DFT results

We ran LAK on r2SCAN geometries on an O atom (bonded to 1 Ga and 2 Zn; 2.62 Å from the defect) at an O vacancy holding one H (charge +1; as H on metal; the missing O was bonded to 1 In, 1 Ga and 2 Zn; nearest metals Zn at 2.1 Å, Ga at 2.1 Å, In at 2.1 Å, Zn at 2.3 Å and Zn at 3.3 Å) in amorphous InGaZnO4 (remark: such values missed their lab check; a learned potential made the glass) and found that its ¹⁷O C_Q is 4.09 MHz.